[HISS] silicon vacancy near the interface between SiO2 and Si0.75Ge0.25(110) strained to the Si lattice, d_int = 4.7 Å in Si0.75Ge0.25 (interface #1), 1NN shell: 1 Ge, 3 Si (remark: one site in one model; one charge is only metastable; the same calculation in HSE06 missed its lab check): (-1/-2) charge transition level above the VBM of Si0.75Ge0.25 = 1.20 eV